Computed values

We ran dielectric-dependent r²SCAN hybrid on r²SCAN geometries on Mg on Si's site at the 90° Shockley partial in cubic silicon (Fd-3m) (Burgers vector 1/6⟨112⟩, line along ⟨110⟩, glide plane (111), core structure: glide set, with the double-period reconstruction, one defect per 15.4 Å of line) (remark: the same calculation in r2SCAN missed its lab check) and found that its segregation energy from the bulk (charge state -1) to the dislocation core (charge state 0), Fermi level at mid-gap, sign chosen so that positive means attraction is 1.13 eV.